CsCl-type CsF was studied in r2SCAN+rVV10, where its D_calc equals 5.41 g/cm3, its energy above the convex hull of competing phases equals 51 meV atom⁻¹ and its crystal binding energy relative to isolated atoms equals 3.68 eV/atom. Measurements on CsF (Fm-3m) find a density of 4.64 g/cm³ (single crystal) and a cohesive energy of 169 kcal/mol (six-coordinate structure).
Ni2FeO4 [Fd-3m] was studied in r2SCAN, where its D_calc equals 5.73 g/cm3, its energy above the convex hull of competing phases equals -10 meV atom⁻¹, its crystal binding energy relative to isolated atoms equals 4.98 eV/atom and its Fermi-level density of states equals 0.37 per eV per atom.
Within r2SCAN, tin selenide (SnSe) [P2₁3] is found to have a D_calc of 5.58 g/cm3, an energy above the convex hull of competing phases of 42 meV atom⁻¹ and a crystal binding energy relative to isolated atoms of 3.31 eV/atom. As measured, SnSe (Pnma) has a cohesive energy of 619 kJ/mol, or 3.21 eV per atom (heats of formation). As measured, SnSe (orthorhombic distorted rock salt, Pnma) has a density of 6.18 g/cm³ (300 K).
AgAuHg [P3m1] was studied in r2SCAN+rVV10, where its D_calc equals 15.10 g/cm3, its energy above the convex hull of competing phases equals 76 meV atom⁻¹, its crystal binding energy relative to isolated atoms equals 2.55 eV/atom and its Fermi-level density of states equals 0.24 per eV per atom.